1. orthorhombic AlNi₄Ho in Cmmm: DFT (r2SCAN) work of adhesion to Mg(0001) by r2SCAN 2.33 J/m², wetting ratio with Mg(0001) by r2SCAN 1.91